Simulation summary

Erbium incorporated on the molybdenum sublattice (Er_Mo) in MgMoN₂ (No. 194) (1 of 8 replaced) was studied in PBEsol (remark: doubtful), where its substitutional energy equals 2.7 eV. The (100) surface of Pb3Sn2Se2Te3 (C2/m) (19.1 Å film) was studied in HSE12, where its valence band maximum below the vacuum level equals 4.5 eV.